First-principles data

CoIn3Ir2 in P-3m1, #164 by PET-OMat-S (machine-learned potential) => lowest zone-center optical phonon frequency (negative if imaginary) 82.70 cm^-1
CrPt7 in I4/mmm, #139 by r2SCAN => D_calc 19.51 g/cm3, average nearest-neighbor distance ⟨dNN⟩ 2.741 Å, a-axis length 3.918 Å, cell parameter along the c axis 15.72 Å, mean Cr-site bond distance (CN = 12) 2.744 Å